Simulation summary

According to HISS, a Si vacancy with 2 N in place of 2 C beside it near the interface of nitrided SiO2 on the polar faces of 4H-SiC (3.2 Å into the 4H-SiC from interface 1, the Si face, (0001), of 4H-SiC against nitrided SiO2) (remark: one site in one model; shallow levels aren't counted; a broken-symmetry spin state) has a stable charge with the Fermi level at the VBM of 4H-SiC of 0.00 e and a stable charge with the Fermi level at the CBM of 4H-SiC of -2 e.